Computed values

perovskite CaMnO3 (Pnma), (100) surface plane, 7.9 Å thin film
functional: LAK
remark: not the ground state
largest spin moment on one atom: 2.864 μB

anti-CdI2-type Ta2C, (10-10) surface plane, 5.4 Å thin film
functional: PBEsol
work function: 3.8 eV

Mg5ZnO6 (C2/m), (100) surface plane, 12.8 Å thin film
functional: rigid-ion Morse (force field)
surface energy: 1.1 J/m²

ordered AlP0.2As0.8 (I-4m2), (100) surface plane, 6.0 Å thin film
functional: PBEsol
ionization potential: 5.4 eV